First-principles data

Ge (space group Fd-3m, no. 227), Ag interstitial at the perfect screw (0°) dislocation, Burgers vector 1/2⟨110⟩, line along ⟨110⟩, core structure: glide set, reconstructed with a double period, one defect per 16.1 Å of line | HSE06 on r2SCAN geometries (remark: not checked against measurements; an electronic state is unsure) | ground-state charge of the core-segregated defect, Fermi level 48% of the gap above the valence band edge: 1 e | thermodynamically stable defect charge state in bulk, EF at 48% of the band gap above the VBM: 1 e
Si (space group Fd-3m), Ru on Si's site at the Frank partial of interstitial type, Burgers vector 1/3⟨111⟩, line along ⟨110⟩, fault plane (111), core structure: 5/7 ring, with every atom fourfold, one defect per 15.4 Å of line | HSE06 on r2SCAN geometries (remark: not checked against measurements) | thermodynamically stable defect charge state at the core, midgap Fermi level: 0.00 e | most stable charge state in the bulk with the Fermi level at mid-gap: 0.00 e